DFT results

Compound & System & Theory & Remark & Bond dissociation energy at 0 K [eV] \\
\hline
the gas-phase dissociation AsH2Et → AsHEt + H & - & PBE0-D3(BJ)//ωB97X-D3(BJ) & not checked against measurements & 3.01 \\
the gas-phase dissociation HSCH2CH2SH → HSCHCH2SH + H & parent molecule: 1,2-ethanedithiol & PBE0-D3(BJ)//ωB97X-D3(BJ) & not checked against measurements & 3.75 \\
dissociation of gaseous SrS into Sr and S atoms & - & B2GP-PLYP-D3(BJ)//ωB97X-D3(BJ) & not checked against measurements & 3.50 \\
removal of one fluorine atom from an isolated CF$_{3}$SO$_{3}$H molecule to leave CF$_{2}$SO$_{2}$OH & parent molecule: trifluoromethanesulfonic acid & B2GP-PLYP-D3(BJ)//ωB97X-D3(BJ) & not checked against measurements & 5.12 \\
gas-phase dissociation BH2(vinyl) → BH2 + C2H3 & - & PBE0-D3(BJ)//ωB97X-D3(BJ) & not checked against measurements & 4.91 \\
removal of one iodine atom from an isolated TaI$_{5}$ molecule to leave TaI$_{4}$ & - & CCSD(T)//ωB97X-D3(BJ) & not checked against measurements & 1.81 \\
the gas-phase dissociation SiFClI → SiClI + F & - & PBE0-D3(BJ)//ωB97X-D3(BJ) & not checked against measurements & 4.67 \\
Fe(PF$_{3}$)$_{2}$ + PF$_{3}$ dissociation channel of the isolated Fe(PF$_{3}$)$_{3}$ molecule & - & ωB97M-V//ωB97X-D3(BJ) & not checked against measurements & 1.48 \\
removal of one oxygen atom from an isolated InOBr molecule to leave InBr & - & CCSD(T)//ωB97X-D3(BJ) & not checked against measurements & 2.29 \\
gas-phase dissociation FeCpH → FeCp + H & - & PBE0-D3(BJ)//ωB97X-D3(BJ) & not checked against measurements; a ground state's spin is unsure & 3.01 \\
removal of one fluorine atom from an isolated RuF(CO)$_{2}$ molecule to leave Ru(CO)$_{2}$ & - & ωB97M-V//ωB97X-D3(BJ) & not checked against measurements & 4.86 \\
removal of one bromine atom from an isolated SiH$_{3}$Br molecule to leave SiH$_{3}$ & - & PBE0-D3(BJ)//ωB97X-D3(BJ) & not checked against measurements & 3.85 \\
removal of one chlorine atom from an isolated GaCl$_{3}$(AsH$_{3}$) molecule to leave GaCl$_{2}$(AsH$_{3}$) & - & ωB97M-V//ωB97X-D3(BJ) & not checked against measurements & 4.30 \\
gas-phase dissociation ZnEt2(NHMe2) → ZnEt2 + HNMe2 & - & PBE0-D3(BJ)//ωB97X-D3(BJ) & not checked against measurements & 0.43 \\
gas-phase dissociation TiCl3(SMe) → TiCl3 + SMe & - & PBE0-D3(BJ)//ωB97X-D3(BJ) & not checked against measurements & 2.62 \\
the gas-phase dissociation Ru(CO)2(NH3) → Ru(CO)(NH3) + CO & - & CCSD(T)//ωB97X-D3(BJ) & not checked against measurements & 2.12 \\